LaCaSi<sub>4</sub> [I-4m2, tetragonal], constrained to the SrCaSi<sub>4</sub> lattice by HSE06 => density of states N(E) averaged over approximately E<sub>F</sub> ± 0.2 eV 0.305 states/eV per atom
NaScRuH<sub>6</sub> [F-43m, cubic] by PBEsol => effective mass of electrons 0.75 m0